Simulation summary

Formula; System; Functional; Remark; Result
amorphous Si3N4 with 4.3 NH2 and 4.3 NH per nm²; "reaction nPrCOOH → C4H7O2* + H* (by O-H scission, opening one of the surface's Si-N bonds; nPrCOOH = butanoic acid), 1.16 nm² cell, gas at 10 Pa"; transition-state theory on r²SCAN+rVV10; "this method missed its lab check on sticking probabilities; its edge-sharing tetrahedra may be unusually reactive; one patch of a glass that a learned potential made; the slab has a lower form; with estimated vibrations"; "log10 of the forward prefactor in s⁻¹ at 250 °C, with the adsorbed state as the initial state 13.1; log10(k/s⁻¹) from the adsorbed state at 250 °C 9.4"
clean W(110); "reaction Mo(NtBu)2(NMe2)2 → Mo(NtBu)(NMe2)2* + NtBu* (Mo(NtBu)2(NMe2)2 = bis(tert-butylimido)bis(dimethylamido)molybdenum) at a full inhibitor layer of butanal (bound by butanal → C4H7O* + ½ H2; 4.0 per nm²), less one molecule per cell,, A = 1.48 nm², P = 10 Pa"; transition-state theory on r²SCAN+rVV10; "not checked against measurements; an unconfirmed saddle; its electronic state is in doubt; with estimated vibrations"; "log10 of the forward prefactor in s⁻¹ at 250 °C, with the adsorbed state as the initial state 9.2; log10(k/s⁻¹) from the adsorbed state at 250 °C -10.8"
bare Cu(111); "reaction HfCp(NMe2)3 → Hf(C5H5)(NMe2)2* + NMe2* (HfCp(NMe2)3 = (cyclopentadienyl)tris(dimethylamido)hafnium) at a full inhibitor layer of pyrrole (bound by pyrrole → C4H4N* + ½ H2; 4.0 per nm²), 1.48 nm² cell, gas at 10 Pa"; transition-state theory on r²SCAN+rVV10; "not checked against measurements; an unconfirmed saddle; the inhibitors move aside, over an unknown barrier; with estimated vibrations"; "log10 of the forward prefactor in s⁻¹ at 250 °C, with the adsorbed state as the initial state 9.8; log10(k/s⁻¹) from the adsorbed state at 250 °C -4.6"
clean Mo(110); "reaction [C5H7O2]* + MoOF4 → F* + [C5H7O2]MoOF3* at a full inhibitor layer of acetylacetone (enol) (bound by Hacac → C5H7O2* + ½ H2; 3.3 per nm²), A = 1.54 nm², P = 10 Pa"; transition-state theory on r²SCAN+rVV10; "not checked against measurements; each molecule is taken to wait as the bound ion; from a constrained structure, not a true saddle; the adsorbed precursor is ionized, so this holds only at about one per cell; with estimated vibrations"; "log10 of the forward prefactor in s⁻¹ at 400 °C, with the adsorbed state as the initial state 12.0; log10(k/s⁻¹) from the adsorbed state at 400 °C 6.0"
model SiOCH: methylated a-SiO₂, 2.8 Si-CH₃ nm⁻², 1.4 OH nm⁻²; "reaction O-[C3H9Si]* + Ir(acac)3 → O-Ir(acac)2* + [C3H9Si]acac (Ir(acac)3 = tris(acetylacetonato)iridium) at a full inhibitor layer of (dimethylamino)trimethylsilane (bound by SiMe3(NMe2) + H* → SiC3H9* + C2H7N; 0.7 per nm²), A = 1.45 nm², P = 10 Pa"; transition-state theory on r²SCAN+rVV10; "not checked against measurements; crowded by its periodic images; from a constrained structure, not a true saddle; one patch of a glass that a learned potential made; the slab may have a lower form; with estimated vibrations"; "log10 of the forward prefactor in s⁻¹ at 250 °C, with the adsorbed state as the initial state 10.5; log10(k/s⁻¹) from the adsorbed state at 250 °C -29.8"
clean Ru(0001); "reaction [C2H5O]* + Ru(tmm)(CO)3 → [C2H5O]Ru(tmm)(CO)2* + CO (Ru(tmm)(CO)3 = tricarbonyl(trimethylenemethane)ruthenium) at a full inhibitor layer of ethanol (bound by EtOH → C2H5O* + ½ H2; 5.7 per nm²), A = 1.57 nm², P = 10 Pa"; transition-state theory on r²SCAN+rVV10; "not checked against measurements; from a constrained structure, not a true saddle; with estimated vibrations"; "log10 of the forward prefactor in s⁻¹ at 250 °C, with the adsorbed state as the initial state 12.5; log10(k/s⁻¹) from the adsorbed state at 250 °C -23.3"
amorphous HfO2 with 6.7 OH per nm²; "reaction O-H* + Hf(OtBu)4 → O-Hf(OtBu)3* + tBuOH (Hf(OtBu)4 = tetrakis(tert-butoxo)hafnium) at a full inhibitor layer of ethanol (bound by EtOH + OH* → C2H5O* + H2O; 5.9 per nm²), 1.19 nm² cell, gas at 10 Pa"; transition-state theory on r²SCAN+rVV10; "not checked against measurements; a lower path may exist; crowded by its periodic images; from a constrained structure, not a true saddle; one patch of a glass that a learned potential made; with estimated vibrations"; "log10 of the forward prefactor in s⁻¹ at 250 °C, with the adsorbed state as the initial state 8.8; log10(k/s⁻¹) from the adsorbed state at 250 °C -42.5"
amorphous Al₂O₃ surface bearing 7.2 OH groups per nm²; "reaction [C5H7O2]* + WCl5 → Cl* + [C5H7O2]WCl4* at a full inhibitor layer of acetylacetone (enol) (bound by Hacac + OH* → C5H7O2* + H2O; 3.6 per nm²), less one molecule per cell,, A = 1.11 nm², P = 10 Pa"; transition-state theory on r²SCAN+rVV10; "not checked against measurements; a surface atom is drawn up, over an unknown barrier; from a constrained structure, not a true saddle; one patch of a glass that a learned potential made; the slab has a lower form; with estimated vibrations"; "log10 of the forward prefactor in s⁻¹ at 400 °C, with the adsorbed state as the initial state 13.2; log10(k/s⁻¹) from the adsorbed state at 400 °C 9.8"
amorphous TiO₂ surface bearing 4.1 OH groups per nm²; reaction O-H* + HfCp(OMe)3 → O-Hf(OMe)3* + CpH (HfCp(OMe)3 = (cyclopentadienyl)trimethoxohafnium), A = 1.46 nm², P = 10 Pa; transition-state theory on r²SCAN+rVV10; "this method missed its lab check on sticking probabilities; a higher saddle may lie on the way; one patch of a glass that a learned potential made; with estimated vibrations"; "log10 of the forward prefactor in s⁻¹ at 250 °C, with the adsorbed state as the initial state 12.9; log10(k/s⁻¹) from the adsorbed state at 250 °C 3.2"
TiN (100), bare; "reaction [C5H7O2]* + Ru(chd)(CO)3 → [C5H7O2]Ru(chd)(CO)2* + CO (Ru(chd)(CO)3 = tricarbonyl(1,3-cyclohexadiene)ruthenium) at a full inhibitor layer of acetylacetone (enol) (bound by Hacac → C5H7O2* + ½ H2; 3.4 per nm²), less one molecule per cell,, A = 1.78 nm², P = 10 Pa"; transition-state theory on r²SCAN+rVV10; "not checked against measurements; from a constrained structure, not a true saddle; its electronic state is in doubt; with estimated vibrations"; "log10 of the forward prefactor in s⁻¹ at 250 °C, with the adsorbed state as the initial state 12.3; log10(k/s⁻¹) from the adsorbed state at 250 °C -10.0"